At the r²SCAN+rVV10 level, non-polar orthorhombic (Pbcn) Hf0.5Zr0.5O2 with Ce on 6.25% of the cation sites (clamped to the polar phase's (001) plane at -2% biaxial strain, in its own lowest orientation, one quasi-random Hf15Zr15Ce2O64 cell) shows a volume per cation site of 36.59 Å³ and a mean in-plane stress (positive if tensile) of -3.0 GPa.